Calculated properties

We ran r²SCAN on MoVMg2O6 (P2_1/c) and found that its volumetric mass density is 4.81 g/cm³ and its cohesive energy is 5.62 eV per atom.
We ran r²SCAN on Li6Tc4O17 (R-3) and found that its formation energy is -1.77 eV per atom.
When Y2CoGe2 (C2/m) is calculated with r²SCAN, the volume per atom is 19.8 Å3/atom.
When VOF (vanadium(III) oxyfluoride) (Pmn2_1) is calculated with r²SCAN+rVV10, the volumetric mass density is 4.42 g/cm³, the E_hull (compound itself excluded from the hull) is -37 meV/atom, the cohesive energy is 5.90 eV per atom and the DOS at EF is 0.09 per eV per atom. Experiment gives VOF (rutile, P42/mnm) a density of 4.41 g/cm³ (X-ray density, X-ray cell).